DFT results

Zr2PtSe2S4, 2D form
functional: DFT (r2SCAN)
me*: 0.84 m_e